Calculations on the gas-phase reaction MoMe6 + NH3 → MoMe5(NH2) + CH4 with PBE0-D3(BJ) (remark: not checked against measurements; the barrier from the reactants' complex may be much higher) yield a single-step enthalpy of the transition state relative to separated reactants at 298 K of 75.2 kJ/mol and a ΔS_act at 298 K, 1 bar (one step, reactants at infinite separation) of -166 J/(mol K).